Calculations on dissociative ionization of gas-phase MoF3Cl2 by electron impact to give MoF2Cl2⁺ + F + 2e⁻ with PBE0-D3(BJ)//ωB97X-D3(BJ) (remark: not checked against measurements) yield a 0 K thermochemical limit for the reaction of 12.65 eV.

With CCSD(T)//ωB97X-D3(BJ), we obtain for the gas-phase dissociative ionization e⁻ + AlF(NH2)2 → AlF(NH2) + NH2⁺ + 2 e⁻ (remark: not checked against measurements) a 0 K thermochemical limit for the reaction of 15.74 eV.

With ωB97M-V//ωB97X-D3(BJ), we obtain for the gas-phase ion-pair formation e⁻ + GaCl2(OH) → GaCl2⁺ + OH⁻ + e⁻ (remark: not checked against measurements) a 0 K thermochemical limit for the reaction of 10.61 eV.

With B2GP-PLYP-D3(BJ)//ωB97X-D3(BJ), we obtain for the gas-phase dissociative electron attachment e⁻ + TaCl4(NEtMe) → TaCl4⁻ + NEtMe (remark: not checked against measurements; a ground state's spin is unsure) a 0 K thermochemical limit for the reaction of 1.76 eV.

With PBE0-D3(BJ)//ωB97X-D3(BJ), we obtain for the formation of the B(NH2)⁺/F⁻ ion pair in electron collisions with free BF(NH2) molecules (remark: not checked against measurements) a 0 K thermochemical limit for the reaction of 11.32 eV.

With ωB97M-V//ωB97X-D3(BJ), we obtain for the gas-phase dissociative ionization e⁻ + GaMe2(SiMe3) → GaMe2⁺ + SiMe3 + 2 e⁻ (remark: not checked against measurements) a 0 K thermochemical limit for the reaction of 8.86 eV.

Calculations on the gas-phase dissociative ionization e⁻ + c-C3F6O → C3F5O⁺ (SMILES FC(F)(F)[C]1OC1(F)F) (rearranged) + F + 2 e⁻ (parent molecule: hexafluoropropylene oxide) with B2GP-PLYP-D3(BJ)//ωB97X-D3(BJ) (remark: this method's mean absolute error is over its lab check's limit) yield a 0 K thermochemical limit for the reaction of 13.29 eV.

With ωB97M-V//ωB97X-D3(BJ), we obtain for the gas-phase dissociative ionization e⁻ + PdOBr → PdO⁺ + Br + 2 e⁻ (remark: not checked against measurements) a 0 K thermochemical limit for the reaction of 11.16 eV.

With CCSD(T)//ωB97X-D3(BJ), we obtain for the gas-phase DEA reaction RuI2(CO)2 + e⁻ → RuI(CO)2⁻ + I (remark: not checked against measurements) a 0 K thermochemical limit for the reaction of -0.89 eV.

With PBE0-D3(BJ)//ωB97X-D3(BJ), we obtain for dissociative ionization of gas-phase AsF4 by electron impact to give AsF3⁺ + F + 2e⁻ (remark: not checked against measurements) a 0 K thermochemical limit for the reaction of 13.71 eV.

Calculations on the gas-phase dissociative ionization e⁻ + SeCl(NHMe) → Se(NHMe)⁺ + Cl + 2 e⁻ with ωB97M-V//ωB97X-D3(BJ) (remark: not checked against measurements) yield a 0 K thermochemical limit for the reaction of 10.66 eV.

With PBE0-D3(BJ)//ωB97X-D3(BJ), we obtain for the gas-phase ion-pair formation e⁻ + SiH2Et → SiH2⁻ + C2H5⁺ + e⁻ (remark: not checked against measurements) a 0 K thermochemical limit for the reaction of 9.65 eV.